Calculated properties

[PBEsol] ordered PbS0.5Se0.5 (No. 129), (001) biaxial strain, ε = +1.5% (remark: doubtful: the gap is so narrow that the bands may be inverted): hole mass (harmonic mean over directions) = 0.113 m_e
[WC] Ag2PbO2 (silver plumbite) (No. 15) (remark: doubtful): hole mass (harmonic mean over directions) = 1.046 m_e
[GFN1-xTB (tight binding)] ordered WS0.75Se1.25 (No. 156), (0001) biaxial strain, ε = -2%: hole mass (harmonic mean over directions) = 0.992 m_e, energy relative to the unstrained cell = 10.09 meV/atom, mean in-plane stress, positive in tension = -4.646 GPa
[vdW-DF-cx] Mo3WSe2Te6 (No. 8), -1.5% [010] uniaxial strain: hole mass (harmonic mean over directions) = 2.142 m_e
[GFN1-xTB (tight binding)] ordered Hf0.25Ti0.75O2 (No. 10): hole mass (harmonic mean over directions) = 0.862 m_e
[PBE+rVV10L] Mo2S2SeTe (No. 156), +1% biaxial (0001) strain at constant perpendicular cell length: hole mass (harmonic mean over directions) = 1.016 m_e, energy relative to the unstrained cell = 2.656 meV/atom, mean in-plane stress, positive in tension = 2.116 GPa
[r2SCAN] SiH (P-3m1), -3% biaxial strain in the (0001) plane (remark: doubtful): hole mass (harmonic mean over directions) = 0.279 m_e
[PBE] InAlO3 (No. 167): hole mass (harmonic mean over directions) = 1.809 m_e, shear modulus (Hill average) = 70.89 GPa, Young's modulus (Hill average) = 188.0 GPa, elastic constant C11 = 309.2 GPa, elastic constant C12 = 209.6 GPa